Simulation summary

According to OFR2, the neutral point defect V(P) (site 3 of 6) in monoclinic In4Ga3P6As (Cm, monoclinic) (42 atoms/cell) has a calculated energy gap between occupied and unoccupied states of 0.000 eV.